Computed values

O-precovered Ru(0001) (0.25 ML, hcp sites, 2×2), surface Ru atom (bonded to 9 Ru, and to O and C of the adsorbate; 1.2 Å below the adsorbate-free surface's top heavy atom; one of 2 alike) beside the adsorbed product of the step Ru(dmbd)(CO)3 → Ru(dmbd)(CO)2* + CO* (dmbd = 2,3-dimethylbutadiene), coverage 0.99 per nm² by r2SCAN on r2SCAN+rVV10 geometries (remark: the product may have lower forms) → Bader charge of Ru (ground state) 0.18 e, Bader charge of Ru (with the core hole, counting its charge) -0.13 e